Formula  Functional  Remark  Reaction barrier measured from the adsorbed reactant [eV]
reaction Al(C2H5)(Cp)* → Al(C2H5)* + (Cp)* on Al-terminated Al3Ti(110)  rev-vdW-DF2  this method missed its lab check; the saddle has no imaginary mode on a rigid slab  0.19